Calculated properties

Formula	Space group	Theory	Result
VPd3Pt4	No. 139	r2SCAN meta-GGA	D(EF) 1.23 per eV per atom
Mg2Pd3Sn2	No. 160	r2SCAN meta-GGA	single-crystal elastic constant C11 161 GPa; single-crystal elastic constant C12 88.3 GPa; single-crystal elastic constant C13 64.6 GPa; single-crystal elastic constant C33 171 GPa; single-crystal elastic constant C44 36.1 GPa; single-crystal elastic constant C14 -13.8 GPa
CsBiMn2Br8	R32	r²SCAN+U+rVV10 shifted to the HSE06 gap	ordinary-ray index of refraction at a wavelength of 589 nm 2.04; refractive index nc at 589 nm 2.16
RuBr3Cl	No. 63	r²SCAN+rVV10 shifted to the HSE06 gap	refractive index in the long-wavelength limit 2.69; electronic contribution to the dielectric constant 7.23; real refractive index (589 nm) 3.50; long-wavelength Δn 0.438; birefringence value (Δn) at λ = 589 nm 0.874; E_onset (direct absorption, α = 1/μm) 1.86 eV
barium cobalt arsenate	No. 148	r²SCAN+U	shear elastic modulus 41.0 GPa; Young's modulus of elasticity 102 GPa; Poisson coefficient 0.24; crystallographic density Dx 5.19 g cm⁻³; K 54.4 GPa; universal elastic anisotropy index 1.3
Ti2PtCu	P21/m	r2SCAN meta-GGA	ρλ along the worst axis 27.8 ×10⁻¹⁶ Ω m²
Zr4NbGa3	No. 140	r2SCAN meta-GGA	Vzz at the Zr nucleus 2.94 ×10²¹ V/m²; asymmetry parameter of the electric field gradient at Zr 0.91; magnitude of CQ(Zr) 12.5 MHz; highest nuclear quadrupole resonance frequency of zirconium 3.36 MHz; Vzz at the Nb nucleus 9.25 ×10²¹ V/m²; asymmetry parameter of the electric field gradient at Nb 0.00
FrTlPb	No. 8	r2SCAN meta-GGA	Bader volume averaged over Fr sites 50.7 Å^3; Bader volume averaged over Tl sites 42.9 Å^3; Bader volume averaged over Pb sites 45.4 Å^3